Calculated properties

PBEsol predicts that Pb(Sn) (site 1 of 2) in Pd12AgSn3 in P4/mmm, #123 (1 in 6) has a N(E) within ~0.4 eV of E_F of 0.699 states/eV per atom. PBEsol gives LaRh in P21/m, #11 a volume per atom of 22.6 A^3/atom.